First-principles data

Formula & Case & Functional & Remark & ⟨d⟩ of the stretching bonds [Å] & Interatomic force constant along the bond axis, from the Cartesian Hessian [eV/Å²] & Contribution of the assigned motion to the band [%] \\
\hline
amorphous SiO2 with 4.1 OH per nm² & band of the Hf-N stretch of N bonded to two C and Hf (mixed with the N-C stretch of CH3 bonded to N; the lower in wavenumber of 2 such; one mode per cell) at the reacting site before the step O-H* + (O)2Hf(NEtMe)2* → (O)3Hf(NEtMe)* + HNEtMe (earlier: Hf(NEtMe)4 binds at O-H and loses NEtMe as HNEtMe, then the grafted group loses NEtMe as HNEtMe to another O-H), 1.5 nm² cell & r2SCAN+rVV10 & one small patch, and a learned potential made the glass & 2.016 & 19.2 & 36 \\